First-principles data

ordered Ta0.4Nb0.6P in #187 / PET-OMat-S (machine-learned potential) / bulk elastic modulus: 191 GPa
CsCl-type cesium bromide / GGA-PBE / volume per atom: 39.7 A^3/atom
LaInGe in #187 / GGA-PBE / formation energy from the elements: -0.57 eV per atom
LaGaSc2O6 in #146, -1.2% biaxial strain in the (10-10) plane / GGA-PBE / volume per atom: 12.2 A^3/atom